## PbLi2NP [P4/mmm]
RPBE results
V/N: 16.6 A^3/atom